DFT results

OH* on O-precovered Ir(111), 9.7 O nm⁻², in-plane cell area 1.03 nm² | optB88-vdW//rev-vdW-DF2 (remark: the same calculation in rev-vdW-DF2 missed its lab check on clean surfaces; the layer rearranges into a higher form than its reference, and a lower one may exist; the search may have missed a lower arrangement of the layer) | formation energy (against H2O(g) and H2(g)) 0.68 eV | change in adsorption energy from the clean surface (positive if weaker) 0.50 eV
a-SiO2 with a surface OH coverage of 4.1 per nm², reaction O-H* + Hf(NMe2)4 → O-Hf(NMe2)3* + HNMe2 (Hf(NMe2)4 = tetrakis(dimethylamido)hafnium) at a full inhibitor layer of butanoic acid (bound by nPrCOOH + OH* → C4H7O2* + H2O; 3.4 per nm²), A = 1.45 nm² per cell | rev-vdW-DF2//r²SCAN+rVV10 (remark: not checked against measurements; an unconfirmed saddle; one patch of a glass that a learned potential made; the slab has a lower form) | transition-state energy (relative to the separated reactants) 0.65 eV | activation barrier (from the adsorbed state) 1.40 eV
Si(001)-(2×1):H with a single C atom directly beneath the reaction site, reaction GeH4(g) + H* → GeH3* + H2(g) (exchange with a surface group; the molecule's Ge atom gives one of its own H atoms to the leaving group, and takes the surface's) at a surface Si atom, A = 2.36 nm² per surface cell | transition-state theory on rev-vdW-DF2//r²SCAN+rVV10 (remark: not checked against measurements) | log10 of the rate of crossing the barrier in s⁻¹ (from the gas at 1 Torr, per free site, 400 °C) -8.1 | log10 of the rate of crossing the barrier in s⁻¹ (from the gas at 1 Torr, per free site, 600 °C) -5.0 | log10 of the rate of crossing the barrier in s⁻¹ (from the gas at 1 Torr, per free site, 800 °C) -3.0 | log10 of the rate of crossing the barrier in s⁻¹ (from the gas at 1 Torr, per free site, 1000 °C) -1.6
Ag (Fm-3m, cubic), freestanding nanowire (growth direction [100], diameter 0.87 nm), 14 atoms in one repeat length | r2SCAN | share of the bulk's bonds lost in the ideal cut (bonds of up to 3.48 Å) 33 % | share of undercoordinated atoms in the ideal cut 86 %
monoclinic HfO2 (P21/c), Ti on Hf's site next to interstitial N, charge +3, C1 symmetry | RPBE at r²SCAN's lattice (remark: the structure may be metastable in r2SCAN) | mean distance from N to 3 O neighbours (for the defect's N, 96-site cell) 1.436 Å
amorphous InGaZnO4 of low density (5.24 g/cm³), O atom (bonded to 1 In, 1 Ga and 1 Zn; 2.98 Å from the defect) at an O vacancy holding one H (charge -1; as H on metal; the missing O was bonded to 1 In, 1 Ga and 1 Zn; nearest metals In at 1.5 Å, Ga at 1.7 Å, Zn at 1.9 Å, Zn at 3.4 Å and Zn at 3.4 Å) | r2SCAN (remark: such values missed their lab check; a learned potential made the glass; metals trap two of the electrons, and in HSE06 such forms are almost never as stable as charge +1) | quadrupole coupling C_Q of ¹⁷O 5.30 MHz | field-gradient asymmetry η 0.08
chlorine–gallium neutral-atom pair in isolation, for the lowest-energy unrestricted determinant found | scalar-relativistic r²SCAN | net number of unpaired spins (1.8 Å apart) 0.00 | net number of unpaired spins (2 Å apart) 0.00
CoSi2 (Fm-3m), interstitial Mn | r²SCAN + defect scattering theory (remark: not checked against measurements; the functionals differ widely) | residual resistivity in the dilute limit 7.35 μΩ cm per at.%